Computed values

| compound | system | functional | remark | result |
|---|---|---|---|---|
| low-density non-crystalline InGaZnO4 (mass density 5.53 g/cm³) | O atom (bonded to 2 Ga and 1 Zn; 2.88 Å from the defect) at an O vacancy holding two H (charge 0; as two H on metals; the missing O was bonded to 1 In and 2 Ga; nearest metals Ga at 1.6 Å, In at 2.2 Å, Ga at 2.5 Å, Zn at 2.9 Å and Ga at 3.6 Å) | HSE06 on r²SCAN geometries | such values missed their lab check; a learned potential made the glass | nuclear quadrupole coupling constant C_Q of ¹⁷O 5.03 MHz |
| a-In–Ga–Zn–O with cation ratio In:Ga:Zn = 2:1:1 | O atom (bonded to 1 In and 2 Ga at 1.86 to 2.08 Å), quenched sample no. 5, free of defects | LAK on r²SCAN geometries | such values missed their lab check; a learned potential made the glass | nuclear quadrupole coupling constant C_Q of ¹⁷O 4.54 MHz |
| amorphous In-Ga-Zn oxide (In:Ga:Zn = 3:1:2) | O atom (bonded to 2 In and 2 Zn; 2.97 Å from the defect) at interstitial H (charge +1; as a hydroxyl; nearest metals Zn at 2.3 Å, Zn at 2.3 Å, In at 2.6 Å, In at 2.9 Å and In at 3.0 Å) | r2SCAN | such values missed their lab check; a learned potential made the glass | nuclear quadrupole coupling constant C_Q of ¹⁷O -2.10 MHz; quadrupolar asymmetry parameter η_Q 0.49 |
| a-In–Ga–Zn–O with cation ratio In:Ga:Zn = 5:1:3 | O atom (of a hydroxyl; neighbours Ga at 1.84 Å (which has 4 O), Zn at 2.14 Å (5 O), In at 2.28 Å (4 O); H at 1.026 Å; 1.03 Å from the defect) at interstitial H (charge -1; as a hydroxyl; nearest metals Ga at 2.4 Å, Ga at 2.6 Å, Zn at 2.6 Å, In at 2.7 Å and In at 2.8 Å) | HSE06 on r²SCAN geometries | such values missed their lab check; a learned potential made the glass; it may ionize in a larger cell; metals trap two of the electrons, and in HSE06 such forms are almost never as stable as charge +1; includes a lasting rearrangement of the glass | nuclear quadrupole coupling constant C_Q of ¹⁷O -4.58 MHz; quadrupolar asymmetry parameter η_Q 0.39 |
| amorphous In-Ga-Zn oxide (In:Ga:Zn = 4:2:3) | O atom (of a hydroxyl; neighbours Zn at 2.12 Å (which has 5 O), In at 2.24 Å (6 O), In at 2.31 Å (6 O); H at 0.996 Å; 1.0 Å from the defect) at interstitial H (charge -1; as a hydroxyl; nearest metals In at 2.3 Å, In at 2.5 Å, Zn at 2.5 Å, In at 2.6 Å and In at 2.8 Å) | r2SCAN | such values missed their lab check; a learned potential made the glass; metals trap two of the electrons, and in HSE06 such forms are almost never as stable as charge +1 | nuclear quadrupole coupling constant C_Q of ¹⁷O -4.25 MHz; quadrupolar asymmetry parameter η_Q 0.71 |
| amorphous In-Ga oxide (In:Ga = 3:1) | O atom (bonded to 4 In at 2.09 to 2.25 Å), defect-free, quenched sample 4 | HSE06 on r²SCAN geometries | such values missed their lab check; a learned potential made the glass | nuclear quadrupole coupling constant C_Q of ¹⁷O -3.31 MHz |
| In2O3 in the amorphous phase | O atom (bonded to 3 In at 2.05 to 2.25 Å), quenched sample no. 4, free of defects | r2SCAN | such values missed their lab check; a learned potential made the glass | nuclear quadrupole coupling constant C_Q of ¹⁷O 3.98 MHz; quadrupolar asymmetry parameter η_Q 0.89 |
| a-InGaO (In:Ga = 1:1) | O atom (bonded to 1 In and 2 Ga; 2.78 Å from the defect) at interstitial H (charge -1; as H on metal; nearest metals Ga at 1.6 Å, In at 1.9 Å, Ga at 2.7 Å, In at 2.9 Å and Ga at 3.0 Å) | r2SCAN | such values missed their lab check; a learned potential made the glass; usually not the lowest form at this charge | nuclear quadrupole coupling constant C_Q of ¹⁷O 4.96 MHz; quadrupolar asymmetry parameter η_Q 0.56 |